Calculated properties

baddeleyite-type HfO2, In–Lu complex (In_Hf–Lu_Hf), charge -1, spin 1/2, about C1 symmetry, nucleus: Lu with 7 O at 2.15 to 2.30 Å, part of the defect, 2.23 Å from the atom with the most spin | HSE06 hybrid DFT (remark: this charge is never the stable one) | ∫(ρ↑ − ρ↓) dV over the atom's Voronoi cell -0.002 electrons | site-projected net spin of s character (PAW sphere) -0.001 electrons | atomic p spin population ρp (PAW sphere) -0.001 electrons | d-orbital spin population in the atom's PAW sphere -0.006 electrons | Nf↑ − Nf↓ in the atom's PAW sphere 0.004 electrons
sapphire (Al2O3), Si–Zr complex (Si_Al–Zr_Al), charge -1, spin 1/2, about C1 symmetry, nucleus: Zr with 6 O at 2.10 to 2.23 Å, part of the defect and with the most spin | DD-PBE0 on HSE06 geometries (remark: this charge is never the stable one) | ∫(ρ↑ − ρ↓) dV over the atom's Voronoi cell 0.643 electrons
diamond cubic Si (Fd-3m), Au on Si's site next to Bi on Si's site, charge +1, spin 3/2, about C3v symmetry, nucleus: Si with 4 Si at 2.35 to 2.36 Å, 5.92 Å from the atom with the most spin, mean of 6 alike | PBEsol on HSE06 geometries (remark: the ground state is unsure; not a gapped ground state in this method) | ∫(ρ↑ − ρ↓) dV over the atom's Voronoi cell 0.032 electrons
GaP, substitutional Au impurity at the Ga site, charge +1, spin 3/2, about Td symmetry, nucleus: P with 4 Ga at 2.36 Å, 9.74 Å from the atom with the most spin, mean of 12 alike | DD-PBE0 on HSE06 geometries (remark: the ground state is unsure) | ∫(ρ↑ − ρ↓) dV over the atom's Voronoi cell 0.011 electrons
hexagonal La2O3 (P-3m1, trigonal), substitutional Co impurity at the La site, charge +2, spin 3, about Cs symmetry, nucleus: La with 7 O at 2.32 to 2.77 Å, 3.38 Å from the atom with the most spin, mean of 2 alike | r2SCAN on HSE06 geometries (remark: a lower, rearranged state exists) | ∫(ρ↑ − ρ↓) dV over the atom's Voronoi cell 0.001 electrons
α-quartz SiO2, S–O complex (S_O–O_i), charge -1, spin 1/2, about C1 symmetry, nucleus: Si with 4 O at 1.59 to 1.64 Å, 2.89 Å from the atom with the most spin | PBEsol on HSE06 geometries (remark: this charge is never the stable one) | ∫(ρ↑ − ρ↓) dV over the atom's Voronoi cell -0.001 electrons
zircon-type HfSiO4, substitutional Sc impurity at the Hf site, charge +1, spin 1, about C1 symmetry, nucleus: Sc with 8 O at 2.05 to 2.77 Å, part of the defect, 2.29 Å from the atom with the most spin | r2SCAN on HSE06 geometries (remark: a lower, rearranged state exists) | ∫(ρ↑ − ρ↓) dV over the atom's Voronoi cell -0.009 electrons
ZnO, substitutional Pd impurity at the Zn site, charge -1, spin 1/2, about Cs symmetry, nucleus: Pd with 3 O at 2.10 to 2.31 Å, part of the defect and with the most spin | r2SCAN on HSE06 geometries | ∫(ρ↑ − ρ↓) dV over the atom's Voronoi cell 0.711 electrons
HfZrO4 (Pc, monoclinic), F–Ga complex (F_O–Ga_Hf), polar orthorhombic phase, Hf and Zr in alternate (001) planes, charge +1, spin 1/2, on the O site with 2 Hf and 1 Zr at a mean 2.11 Å, about C1 symmetry, nucleus: Hf with 7 O at 2.01 to 2.40 Å, 2.4 Å from the atom with the most spin | HSE06 hybrid DFT (remark: a lower, rearranged state exists) | ∫(ρ↑ − ρ↓) dV over the atom's Voronoi cell -0.009 electrons | atomic p spin population ρp (PAW sphere) -0.001 electrons | d-orbital spin population in the atom's PAW sphere -0.007 electrons
β-Si3N4, substitutional Pb impurity at the Si site, charge -1, spin 1/2, about Cs symmetry, nucleus: Si with 4 N at 1.66 to 1.77 Å, 3.08 Å from the atom with the most spin, mean of 2 alike | r2SCAN on HSE06 geometries (remark: this charge is never the stable one) | ∫(ρ↑ − ρ↓) dV over the atom's Voronoi cell 0.006 electrons
4H-SiC (P6_3mc, hexagonal), Al–O complex (Al_Si–O_C), 4H polytype, charge 0, spin 1/2, on the hexagonal site of C and the quasi-cubic site of Si, about C1 symmetry, nucleus: Si with 4 C at 1.87 to 1.89 Å, 2.9 Å from the atom with the most spin, the 3rd highest in isotropic coupling's size of 3 such | r2SCAN on HSE06 geometries | ∫(ρ↑ − ρ↓) dV over the atom's Voronoi cell 0.030 electrons
cubic Y2O3 (Ia-3), Ca on Y's site next to N on O's site, charge +2, spin 1, on the Y site with 6 O at a mean 2.28 Å, about C1 symmetry, nucleus: Y with 6 O at 2.13 to 2.62 Å, 3.37 Å from the atom with the most spin | HSE06 hybrid DFT | ∫(ρ↑ − ρ↓) dV over the atom's Voronoi cell 0.006 electrons | site-projected net spin of s character (PAW sphere) 0.001 electrons | atomic p spin population ρp (PAW sphere) 0.005 electrons | d-orbital spin population in the atom's PAW sphere 0.003 electrons | Nf↑ − Nf↓ in the atom's PAW sphere 0.001 electrons